When tetragonal PaCm4O10 (space group I4/mmm) is calculated with r2SCAN, the local magnetic moment on Pa is 0.04 Bohr magnetons.
When Cm2SiI2 (space group P-3m1) is calculated with r²SCAN+rVV10, the μCm is 6.79 Bohr magnetons, the local magnetic moment on Si is -0.16 Bohr magnetons and the local magnetic moment on I is -0.03 Bohr magnetons.
We ran r²SCAN+U on Ba2Cu2FeO6 (space group C2/m) and found that its local magnetic moment on Cu is -0.54 Bohr magnetons and its local magnetic moment on Fe is 3.67 Bohr magnetons.
When monoclinic CaLa2RhO6 (space group P2_1/c) is calculated with r2SCAN, the local magnetic moment on Rh is 0.54 Bohr magnetons.